PBEsol gives NiPtGeSi in Pm (-1% biaxial strain in the (100) plane) a lattice constant a of 5.535 Å, a b of 3.439 Å, a c-axis lattice parameter of 5.817 Å, a density of 10.63 g/cm3, a mean nearest-neighbor separation of 2.347 Å and a distance from platinum to the closest atom in its first coordination shell of 2.372 Å.
PET-OMat-S (machine-learned potential) predicts that Ga4NAs2Sb in Pmm2 has a modulus of rigidity (Hill average) of 36.18 GPa, an isotropic Young's modulus in the Voigt–Reuss–Hill (VRH) scheme of 91.17 GPa, a Poisson's ratio (Voigt–Reuss–Hill average) of 0.260, a longitudinal acoustic velocity (polycrystalline average) of 4.518 km/s, a S-wave velocity of the polycrystalline material of 2.572 km/s and a Debye temperature derived from elastic moduli of 306.5 K.
PBE predicts that BaSrZr2Se6 in P-6m2 (remark: without LO-TO splitting) has a highest Γ-point phonon frequency of 285 cm^-1.
PET-MAD-S 1.6 (machine-learned potential) gives CuAuTi2Si4 in P-4m2 (remark: without LO-TO splitting) a highest Γ-point phonon frequency of 341 cm^-1.